Crystal	Space group	System	Theory	Remark	Result	experiment
RbBr2Cl	P-1	-	PBEsol	-	unit-cell edge length a 6.143 angstrom; b 7.334 angstrom; unit-cell edge length c 8.681 angstrom	-
rhombohedral Al3GaAs4	R3m, no. 160	neutral missing As atom (site 6 of 8), 48-atom supercell	HSE03	doubtful	computed maximum bandgap in the neighbourhood of the Fermi energy 0.537 eV; net spin magnetic moment per cell 1 Bohr magnetons; maximum local spin moment 0.104 Bohr magnetons	undoped Ga0.25Al0.75As (alloy, F-43m): band gap 2.0 eV (300 K, indirect, Schottky barrier photoresponse)